Calculated properties

1. Ag3SbTe4 (I-42m, no. 121): AM05 formation energy 0.1 eV/atom
2. ordered HgBr0.5I0.5 (P42cm, no. 101): MS-B86bl (remark: doubtful: it includes the strain energy of another functional's geometry) formation energy 0.1 eV/atom
3. CdAlAsSe (R3m, no. 160): r2SCAN formation energy -0.7 eV/atom
4. Cd2Y6Ga3Si (I4mm, no. 107): r2SCAN+SOC formation energy -0.6 eV/atom
5. Cd3Te2Cl2 (I213, no. 199): r2SCAN+D3(BJ) formation energy -0.8 eV/atom
6. Ti2Ta3VC4 (C2): PET-OMat-S (machine-learned potential) formation energy -0.7 eV/atom
7. Ag4TiS4 (I-42m, no. 121): HSE06 formation energy -0.6 eV/atom
8. Ta2V2Si4Sb3P (I4mm, no. 107): PBEsol formation energy -0.4 eV/atom
9. TaNbAu (P4/nmm, no. 129): r2SCAN+SOC formation energy -0.2 eV/atom
10. Na2HgSnSSe3 (Cm): PBEsol formation energy -0.6 eV/atom
11. GeSb3 (R-3m, no. 166): SevenNet-l3i5 (machine-learned potential) formation energy 0.1 eV/atom
12. B2 NiAl (Pm-3m, no. 221): r2SCAN formation energy -0.7 eV/atom; vs expt.: formation enthalpy -118.5 kJ/mol (β)
13. CdHgZn5O7 (R3m, no. 160): r2SCAN formation energy -1.3 eV/atom
14. ordered Ge1.5Sn1.5C (Pmm2, no. 25): PBEsol formation energy 0.4 eV/atom
15. V3Re5 (P4/mmm): OFR2 formation energy -0.3 eV/atom
16. H2GaBr5 (P1, no. 1): PET-OMat-S+D3(BJ) (machine-learned potential) formation energy -0.8 eV/atom
17. ordered Sb0.5As2.5Ga2 (R3m, no. 160): PBEsol formation energy -0.1 eV/atom
18. Sc2CuPdAl2 (C2/m): SevenNet-0 (machine-learned potential) formation energy -0.7 eV/atom
19. RhPt2NiAl4 (Cmmm, no. 65): MS-B86bl (remark: doubtful: it includes the strain energy of another functional's geometry) formation energy -1.0 eV/atom
20. MgCd2BeSSe3 (Pm, no. 6): PBEsol formation energy -0.7 eV/atom
21. ScRh2PtB (P4/mmm, no. 123): PET-OMat-S (machine-learned potential) formation energy -0.8 eV/atom
22. Sc9Ni2Pd (Immm, no. 71): PET-OMat-S (machine-learned potential) formation energy -0.3 eV/atom
23. Al3PSb2 (Imm2, no. 44): PET-OMat-S (machine-learned potential) formation energy -0.3 eV/atom
24. MnRhCoSi (F-43m): HSE06 formation energy -0.7 eV/atom